Simulation summary

RPBE//rev-vdW-DF2 predicts that the reaction cyclo[C(CH(CH3)2)CH(O)CHC(CH3)CHCH]* + O* → cyclo[C(CH(CH3)2)CH(O)CHC(CH2)CHCH]* + OH* on Ru(0001) has an activation barrier from reactants adsorbed at infinite separation of 1.29 eV.